Task: estimate the PBE+D3(BJ) result for ordered Mg<sub>0.25</sub>Zn<sub>0.75</sub>SiO<sub>3</sub> in C2, #5 (remark: doubtful: it includes the strain energy of another functional's geometry).
Answer: energy of mixing from MgSiO3 and ZnSiO3 in the C2/c structure -86.27 meV/atom

Q: What does DFT-PBEsol give for ordered Mg<sub>0.5</sub>Zn<sub>0.5</sub>SiO<sub>3</sub> in C2/c, #15 (remark: doubtful: the cell and its end members may not have kept one structure)?
A: The energy of mixing from MgSiO3 and ZnSiO3 in the C2/c structure is -13.68 meV/atom.